First-principles data

| Formula | System | Functional | Remark | Result |
|---|---|---|---|---|
| O vacancy near the interface of a SiO2 layer on the polar faces of GaN | 1.8 Å into the amorphous SiO2 from interface 2, the N face, (000-1), of GaN against SiO2, at a site bonded to 1 Ga + 1 Si | hybrid DFT (HSE06) | one site in one model; a metastable level; the defect moves or rebonds away from this site; not converged with the cell's size; this method missed its lab check | Fermi level above the amorphous SiO2 VBM at which charge states +1 and 0 have equal formation energy 2.38 eV; thermodynamic transition level (+1/0), energy below the conduction band minimum of amorphous SiO2 5.10 eV |
| near-interface carbon interstitial in SiO2/4H-SiC(11-20) | in amorphous SiO2, 4.7 Å from interface 1, coordinated by 2 O and 1 Si in charge state +2 and by 1 O and 2 Si in charge state -2 | hybrid DFT (HSE06) | one site in one model; includes a wider rearrangement of the stack; not converged with the cell's size; this method missed its lab check | Fermi level above the amorphous SiO2 VBM at which charge states 0 and -1 have equal formation energy 4.89 eV; thermodynamic transition level (0/-1), energy below the conduction band minimum of amorphous SiO2 2.58 eV |